Simulation summary

crystal; space group; theory; net spin moment [μ_B/atom]
MoFe4; I4/m; optPBE-vdW; 1.7